DFT results

Within r2SCAN+rVV10//rev-vdW-DF2, a SiBr3CH3 surface species on C54-TiSi2(131) with Si and Ti in the outermost layer (axis lengths a < b < c) (remark: the same calculation in rev-vdW-DF2 missed its lab check on binding energies) is found to have a harmonic-oscillator adsorption free energy at 10 Pa, 200 °C of 0.09 eV, a harmonic-oscillator adsorption free energy at 10 Pa, 300 °C of 0.35 eV and a harmonic-oscillator adsorption free energy at 10 Pa, 400 °C of 0.60 eV.
SiCl2I2 adsorbed on the Co/Si-terminated CoSi(100) surface was studied in optB88-vdW//rev-vdW-DF2 (remark: the same calculation in rev-vdW-DF2 missed its lab check on binding energies; an adsorbed state has a lower form, perhaps behind a barrier), where its harmonic-oscillator adsorption free energy at 10 Pa, 200 °C equals -0.13 eV, its harmonic-oscillator adsorption free energy at 10 Pa, 300 °C equals 0.13 eV and its harmonic-oscillator adsorption free energy at 10 Pa, 400 °C equals 0.40 eV.
Within r2SCAN+rVV10//rev-vdW-DF2, AlF3/Rh(111) (remark: the same calculation in rev-vdW-DF2 missed its lab check on binding energies; the slab's lower magnetic state isn't used) is found to have a harmonic-oscillator adsorption free energy at 10 Pa, 200 °C of -0.50 eV, a harmonic-oscillator adsorption free energy at 10 Pa, 300 °C of -0.26 eV and a harmonic-oscillator adsorption free energy at 10 Pa, 400 °C of -0.03 eV.
adsorbed TiF4 on Al-terminated Al3Ti(110) was studied in rev-vdW-DF2 (remark: this method missed its lab check on binding energies), where its harmonic-oscillator adsorption free energy at 10 Pa, 200 °C equals -0.98 eV, its harmonic-oscillator adsorption free energy at 10 Pa, 300 °C equals -0.71 eV and its harmonic-oscillator adsorption free energy at 10 Pa, 400 °C equals -0.44 eV.
AlH2F/Mo(110) was studied in optB88-vdW//rev-vdW-DF2 (remark: the same calculation in rev-vdW-DF2 missed its lab check on binding energies; some starts fell apart, so it may be short-lived), where its harmonic-oscillator adsorption free energy at 10 Pa, 200 °C equals -1.67 eV, its harmonic-oscillator adsorption free energy at 10 Pa, 300 °C equals -1.43 eV and its harmonic-oscillator adsorption free energy at 10 Pa, 400 °C equals -1.18 eV.
Within rev-vdW-DF2, Si-terminated TiSi(210) (lattice constants b < c < a) with adsorbed CH3Cl (remark: this method missed its lab check on binding energies) is found to have a harmonic-oscillator adsorption free energy at 10 Pa, 200 °C of 0.39 eV, a harmonic-oscillator adsorption free energy at 10 Pa, 300 °C of 0.61 eV and a harmonic-oscillator adsorption free energy at 10 Pa, 400 °C of 0.82 eV.
Within RPBE//rev-vdW-DF2, SiH3OC(CH3)(CHC(CH3)(O)) adsorbed on Sc/Si-terminated ScSi(010) (axes c < a < b) (remark: the same calculation in rev-vdW-DF2 missed its lab check on binding energies; the program warned about an electronic state; a lower, chelated state may have been missed) is found to have a harmonic-oscillator adsorption free energy at 10 Pa, 200 °C of -0.23 eV, a harmonic-oscillator adsorption free energy at 10 Pa, 300 °C of 0.10 eV and a harmonic-oscillator adsorption free energy at 10 Pa, 400 °C of 0.42 eV.
HBr adsorbed on the Al/Sc-terminated Al3Sc(111) surface was studied in optB88-vdW//rev-vdW-DF2 (remark: the same calculation in rev-vdW-DF2 missed its lab check on binding energies; some starts fell apart, so it may be short-lived), where its harmonic-oscillator adsorption free energy at 10 Pa, 200 °C equals 0.57 eV, its harmonic-oscillator adsorption free energy at 10 Pa, 300 °C equals 0.77 eV and its harmonic-oscillator adsorption free energy at 10 Pa, 400 °C equals 0.97 eV.